DFT results

We ran DFT (PBEsol) on neutral antisite Se on the Ge sublattice (SeGe) in Na2Ga2GeSe6 [Fdd2] (44-atom cell) and found that its calculated widest gap near the Fermi level is 1.447 eV and its calculated gap between filled and empty levels is 1.447 eV.